Calculated properties

At the r²SCAN level, ordered MgS₀.₈Se₀.₂ (#12) shows a mean distance from the Mg site to its 6 nearest neighbours of 2.630 Å.